Simulation summary

crystal, space group, method, atomic volume [Å³ per atom]
Zn8Se7S, F-43m, HSE06 hybrid DFT, 23